hydroxylated low-quartz SiO2(0001) with 9.7 geminal Si-OH per nm², etch step (*O)2Si(OH)2 + HF(g) + HF(g) → (*O)2SiF(OH) + HF(g) + H2O(g) (HF replacing OH, with a second HF as the proton's relay), surface area of 1.44 nm² per cell | HSE06-D3(BJ)//r2SCAN+rVV10 (remark: not checked against measurements) | E_ads of both molecules together before reaction (negative if bound): -0.89 eV | ΔE_rxn (separated reactants → separated products): -0.07 eV | reaction energy to the adsorbed products, referenced to the separated reactants, excluding desorption: -1.21 eV | desorption energy of the two gaseous products together: 1.14 eV
β-Si3N4(0001) with 6.0 × 10¹⁴ OH/cm² and 6.0 × 10¹⁴ NH/cm², etch step (*N)2(*NH)SiF + HF(g) + H2O(g) → (*N)2SiF2···*NH2 + H2O(g) (HF adding across the Si-N back bond (to *NH), with H2O as the proton's relay), simulation cell of 1.50 nm² | HSE06-D3(BJ)//r2SCAN+rVV10 with a CCSD(T) cluster correction (remark: not checked against measurements; the surface is metastable, as it has a lower form) | energy of co-adsorption of both molecules prior to reaction (exothermic negative): -1.00 eV | ΔE (separated reactants → separated products): 0.38 eV | E(adsorbed products) − E(separated reactants): -0.02 eV | desorption energy of the gas-phase product: 0.40 eV
Si(100)-(2×1) slab fully H-capped at the dimers, one H per dimer atom, etch step (*Ge)2(*GeH)SiF + HF(g) + H2O(g) → (*Ge)2SiF2 + *GeH2 + H2O(g) (HF breaking the Si-Ge dimer bond, with H2O as the proton's relay; Ge in place of three of the site's Si neighbours), surface area of 1.18 nm² per cell | r2SCAN+rVV10 (remark: not checked against measurements) | E_ads of both molecules together before reaction (negative if bound): -0.83 eV | ΔE_rxn (separated reactants → separated products): -1.45 eV | reaction energy to the adsorbed products, referenced to the separated reactants, excluding desorption: -1.68 eV | product desorption energy: 0.23 eV